hexagonal ordered AgAl₀.₅Ga₀.₅O₂ (space group P6̄m2, #187) (2 + 2 superlattice) was studied in DFT-PBEsol, where its harmonic average of the effective mass of holes over crystal directions equals 1.172 m_0. Within DFT-r2SCAN, orthorhombic ordered Mo₀.₅W₀.₅Pt₂Co (space group Amm2, #38) (1 + 1 superlattice) is found to have an electronic DOS in a window of about ±0.4 eV centered on the Fermi energy of 0.869 states/eV per atom, a spin polarization near the Fermi level of -13.29 % and a maximum atom-resolved spin moment of 1.675 μ_B. Within SCAN, SiGeS4 (space group P-3m1) (1 + 1 superlattice) is found to have an average electron effective mass of 0.41 m_0. orthorhombic ordered ZnS₀.₅Te₀.₂₅Se₀.₂₅ (space group P222₁, #17) (2 + 2 superlattice) was studied in DFT-PBEsol, where its V/N equals 22 Å3/atom. monoclinic CsKCeI₅Br (space group Cm, #8) (1 + 1 superlattice) was studied in MACE-MPA-0+D3(BJ) (machine-learned potential), where its maximum phonon frequency at Γ (simulation cell) equals 184.7 cm^-1. tetragonal MnCo₂Sn (space group P4/mmm, #123) was studied in DFT-PBEsol, where its bulk modulus B equals 190 GPa. orthorhombic CsTlPdSe₂ (space group Imm2, #44) was studied in Hartree-Fock, where its calculated energy band gap equals 6.1 eV. Within r²SCAN+D3(BJ)-ATM, monoclinic CuAuS₂F₂ (space group P2/c, #13) (2 + 2 superlattice) is found to have an electronic DOS in a window of about ±0.4 eV centered on the Fermi energy of 0.343 states/eV per atom. tetragonal PtAu₅ (space group P4/mmm, #123) was studied in DFT-r2SCAN, where its ρ equals 19.03 g/cc, its nearest-neighbor distance averaged over all atoms equals 2.872 Å, its a-axis length equals 2.916 Å, its cell parameter along the c axis equals 12.11 Å and its mean Au–neighbor distance (12 nearest neighbors) equals 2.902 Å. Within DFT-r2SCAN, FePtCo2Mn4Pd4 (space group P1) (4 + 4 superlattice) (remark: doubtful) is found to have a V/N of 14 Å3/atom. trigonal Ca₂MgH₆ (space group P3̄m1, #164) was studied in DFT-PBEsol, where its Debye temperature (elastic) equals 711.8 K. Within DFT-PBEsol, orthorhombic osmium dinitride (OsN₂) (space group Pnnm, #58) is found to have an electronic DOS in a window of about ±0.4 eV centered on the Fermi energy of 0.361 states/eV per atom, a modulus of rigidity (Hill average) of 241.2 GPa, a Young's modulus (Voigt–Reuss–Hill average) of 601.4 GPa, a Poisson's ratio from the Hill-averaged bulk and shear moduli of 0.246, an isotropic aggregate VP of 7.281 km s⁻¹ and a transverse wave speed cT in a polycrystalline solid of 4.223 km s⁻¹.